free pair of neutral beryllium and bismuth atoms, state: lowest found, energy reference: free atoms / scalar-relativistic Hartree-Fock (remark: not checked against measurements) / two-body interaction energy at 0.45 Å separation: 783.3 eV / two-body interaction energy at 0.5 Å separation: 587.5 eV / two-body interaction energy at 0.6 Å separation: 348.9 eV / two-body interaction energy at 0.7 Å separation: 211.5 eV
low-density a-InGaZnO4 (ρ = 5.53 g/cm³), Ga atom (bonded to 4 O; 4.00 Å from the defect) at an O vacancy (charge 0; the missing O was bonded to 1 In, 1 Ga and 2 Zn; nearest metals In at 1.9 Å, Zn at 2.0 Å, Zn at 2.2 Å, Ga at 2.3 Å and Zn at 3.6 Å) / DFT (r2SCAN) (remark: not checked against measurements; a learned potential made the glass; with the core hole its sign may differ) / Ga 1s binding energy shift in the initial-state approximation, relative to the Ga mean in the pristine film: 0.26 eV / Ga 1s binding energy shift in the initial-state approximation, relative to the same atom without the defect: 0.13 eV
Σ5 (310)[001] symmetric tilt GB in CsCl-type NiAl with Ta on Al sites, solute concentration per unit boundary area: 3.86 nm⁻² / PBEsol + Landauer transport (remark: the same calculation in r2SCAN missed its lab check on pure metals' clean boundaries; the solute changed the boundary's structure; may not be converged) / ΔγGB (specific resistance change from the clean GB): 0.287 fΩ m² / areal resistance: 0.843 fΩ m² / mean reflection coefficient for electrons: 45.9 % / Landauer conductance per unit cross-sectional area: 0.5446 ×10¹⁵ S/m²
B2 RuAl (space group Pm-3m), r2SCAN structure / r2SCAN+SOC + Boltzmann transport with a constant mean free path (remark: the same calculation in r2SCAN missed its lab check) / ordinary RH at 295 K (low-field limit, negative if electron-like): 1.40 ×10⁻¹⁰ m³/C